Calculated properties

gas-phase protolysis Al(CH3CH(CH3)O)(CH3)2 + N2H4 → Al(CH3CH(CH3)O)(NH2NH)(CH3) + CH4; ωB97M-V//ωB97X-D3(BJ) (remark: this method missed its lab check on activation energies); enthalpy of activation at 298 K (singlet pathway, from separated reactants): 22.4 kJ/mol
HfSiO4 (I41/amd), P on Si's site next to Ti on Hf's site, charge -3, spin 1, about C1 symmetry, nucleus: Hf with 8 O at 2.11 to 2.35 Å, 3.55 Å from the atom with the most spin; PBEsol on HSE06 geometries (remark: hardly checked against measurements for such a metal; the isotropic part lacks core polarization); A_iso(¹⁷⁷Hf): 6.08 MHz; axial part (A∥ − A_iso)/2 of the ¹⁷⁷Hf hyperfine tensor: -0.17 MHz
gaseous GaMe3(NHMe2), name: (dimethylamine)trimethylgallium; G0W0@ωB97X-D3(BJ)//ωB97X-D3(BJ); EB of occupied level 1 (numbered from the HOMO, degenerate levels grouped): 9.0 eV
Sn impurity in the coherent twin boundary (Σ3 [1-10](111) symmetric tilt) of FCC Ir, solute in place of Ir, solute density per area 5.21 nm⁻²; r²SCAN + Landauer transport (remark: this method missed its lab check on pure metals' clean boundaries; may not be converged); ΔRA relative to the clean boundary: 0.444 fΩ m²; area-normalized resistance: 0.542 fΩ m²; electron reflection coefficient R (mean): 50.7 %; Landauer conductance per unit area: 0.9346 ×10¹⁵ S/m²
amorphous indium-zinc oxide (2:1 In:Zn), O atom (bonded to 4 In; 3.16 Å from the defect) at an O vacancy with one H 3.7 Å away (charge -1; as H on metal; the missing O was bonded to 1 In and 2 Zn; the metals nearest to the vacant site are Zn at 1.7 Å, In at 1.8 Å, Zn at 1.8 Å, Zn at 3.0 Å and In at 3.4 Å); r2SCAN meta-GGA (remark: not checked against measurements; a learned potential made the glass; it may ionize in a larger cell; metals trap two of the electrons, and in HSE06 such forms are almost never as stable as charge +1; without the cell's charged background, about 0.2 eV higher per unit of positive charge; with the core hole its sign may differ); ΔEB(O 1s, initial state) with respect to the pristine-film O average: 0.11 eV; defect-induced initial-state shift in the O 1s binding energy of the same atom: -0.12 eV
BiSbTe3 (P2/m, monoclinic), Sn at the Bi position, ordered alloy; r²SCAN+rVV10; Bader charge of the Sn atom in charge state -1: 0.67 e
InF3(01-12), ligand transfer F* + TiCl4 → Cl* + TiFCl3, which hands Cl to a top In atom (originally bonded to 6 F; already with 1 Cl in place of as many F), 1.17 nm² cell; HSE06-D3(BJ)//r²SCAN+rVV10 (remark: not checked against measurements); adsorption energy before reaction (negative if bound): -1.68 eV; ΔE (separated reactants → separated products): -0.23 eV
ReF6·(CH3)3CNH2 adduct preceding gas-phase protolysis to Re((CH3)3CNH)F5 and HF, spin-1/2 state; r²SCAN-D4//ωB97X-D3(BJ) (remark: not checked against measurements; strong spin-orbit coupling is left out); enthalpy relative to the separated reactants at 298 K: -72.7 kJ/mol